Calculated properties

rhombohedral Gd6WO12 (R-3) | an independent-particle absorption spectrum (r2SCAN, shifted to HSE06's gap) | Abbe value: 31.0 | independent-particle birefringence Δn in the long-wavelength limit: 0.039 | polarization anisotropy of the absorption onset: 0.02 eV | independent-particle refractive index in the long-wavelength limit: 2.07 | high-frequency dielectric constant ε∞ in the independent-particle approximation: 4.28 | photovoltaic efficiency limit for an absorber thickness of 100 nm: 0.0 %
tetragonal Y2Hf2O5S2 (I4/mmm) | r2SCAN with independent particles and HSE06's gap | Abbe value: 24.5 | polarization anisotropy of the absorption onset: 0.81 eV | high-frequency dielectric constant ε∞ in the independent-particle approximation: 4.74 | photovoltaic efficiency limit for an absorber thickness of 500 nm: 0.3 % | α at λ = 589 nm: 0.00 per μm